Simulation summary

[vdW-DF3-opt1] Cs2PdTeSe (space group Pmc21): calculated bandgap = 1.00 eV
[PET-OMat-S (machine-learned potential)] (110)-oriented TiTa2Te4 surface (space group C2/m, monoclinic), 10.4 Å film: surface energy per unit area = 0.65 J/m2
[DFT-r2SCAN] CrMnCoSi (space group F-43m), neutral Mn-on-Si antisite, 32-atom cell, from the pure elements (remark: doubtful: the cell may not be fully relaxed): defect formation energy = -3.34 eV
[DFT-r2SCAN] Co4PtNiAl2 (space group C2/m, monoclinic), neutral Co-on-Al antisite (CoAl), 32-atom cell: D(E) averaged from about 0.4 eV below to about 0.4 eV above E_F = 0.795 states/eV per atom, spin polarisation of the electronic states near the Fermi level = -62.75 %, net spin magnetic moment per cell = 30.26 μB, largest local spin magnetic moment μ_spin = 1.805 μB